DFT results

1. ZnSn₂O₃ (Pmmn, no. 59): MACE-MPA-0+D3(BJ) (machine-learned potential) bulk modulus B_0 36 GPa
2. Al₃Pt₂ (P3̄m1, no. 164): HISS D(E) averaged from about 0.4 eV below to about 0.4 eV above E_F 0.148 states/eV per atom
3. Y₃Si₂ (P4/mbm, no. 127), neutral V_Si, 30 atoms/cell: HSE D(E) averaged from about 0.4 eV below to about 0.4 eV above E_F 0.652 states/eV per atom
4. Cu₄Pd (C2/m, no. 12), Au_Pd, 1 in every 6 substituted: optB86b-vdW (remark: doubtful: it includes the strain energy of another functional's geometry) energy of substitution 0.2 eV
5. SnCoMnTi (F4̄3m, no. 216), Mo_Mn, 1 in every 8 substituted: GGA-PBEsol energy of substitution 1.0 eV
6. (100)-oriented WTa₂Si₂ surface (P4/mbm, no. 127), slab thickness = 13.1 Å: GGA-PBEsol work function Φ 4.5 eV
7. Pd₆ScMg (P4/mmm, no. 123), neutral Sc_Mg, 32-atom supercell, referenced to the pure elements: SevenNet-0 (machine-learned potential) formation energy E_f -1.6 eV
8. SnVS₂Se₂ (P3̄m1, no. 164), Sb_Sn, 1 in every 4 substituted: r²SCAN+D3(BJ) lattice parameter along the a axis 3.560 Å, c-axis length 11.99 Å, average nearest-neighbor distance at the 6-coordinate dopant site 2.581 Å, change in cell volume per atom 0.328 %
9. (110)-oriented Pd₂RhV₂ surface (I4/mmm, no. 139), slab thickness = 5.7 Å: GGA-PBEsol work function Φ 4.8 eV
10. AlSc₄YN₆ (C2/m, no. 12), neutral V_Sc (site 2 of 2), 36-atom supercell, referenced to the pure elements: r²SCAN formation energy E_f 9.6 eV
11. (110)-oriented AuLa₅ surface (P4/mmm, no. 123), slab thickness = 5.3 Å: r²SCAN D(E) averaged from about 0.2 eV below to about 0.2 eV above E_F 1.603 states/eV per atom
12. MoWSiGe₃ (Amm2, no. 38), neutral Si_W, 36 atoms/cell: HSE D(E) averaged from about 0.4 eV below to about 0.4 eV above E_F 0.235 states/eV per atom